First-principles data

BaAl2ZrSe6 (barium aluminum zirconium selenide) (I-42m) by SevenNet-l3i5 (machine-learned potential) → volume 24.0 Å³ per atom
Ru-Cu-Al compound RuCuAl4 (P4/mmm) by PBEsol → density of states within about 0.2 eV of the Fermi level 0.350 states/eV per atom
ZrSi2 (zirconium silicide) (Cmcm) by revPBE → density of states within about 0.2 eV of the Fermi level 0.219 states/eV per atom
AlAsO4 (P3121) by HSE06@PBE → calculated band gap 6.00 eV